DFT results

crystal  space group  system  functional  remark  result
Cu2InAlSe3S  P1, No. 1  (01-1) slab  r2SCAN meta-GGA  -  E_surf 0.45 J/m^2
GaSiO3  P-31m, No. 162  (10-11) slab  r2SCAN+rVV10  -  ionization potential 7.22 eV
Fe3O2(O2)3  R-3m, No. 166  -  r2SCAN+U  -  atomic volume 10.8 Å³/atom
Y2OsGa3  Cm, No. 8  double counting: fixed, bands: pbesol, kelvin: 600  PBEsol+DMFT at 600 K with a fixed double counting, paramagnetic  -  DMFT spectral gap in the paramagnetic state 0.0 eV; m*/m_band (DMFT) 1.05; DMFT-calculated electronic heat capacity coefficient per f.u. 9.6 mJ/(mol K²); max. long-lived local moment mz (DMFT, PM phase) 0.10 μ_B; largest single-axis instantaneous local moment from dynamical mean-field theory 1.54 μ_B
Pr4Ga3Ge  Pmm2  -  r2SCAN meta-GGA  4f moments left out; the magnetic order is undecided  magnetic moment per atom 0.12 μB/atom
AgFe2GaTe4  I-42m, No. 121  -  HSE06 hybrid DFT  -  calculated minimum direct energy gap 2.07 eV
Ag6AlF12  R-3, No. 148  (0001) slab  r2SCAN meta-GGA  -  E_surf 0.22 J/m^2
GaRuO4  P2_1/c, No. 14  -  r2SCAN+DMFT at 600 K  -  magnetic-ion character at the poorer band edge in DMFT, set to 0 if gapless or if a wide band determines the gap 0.00 %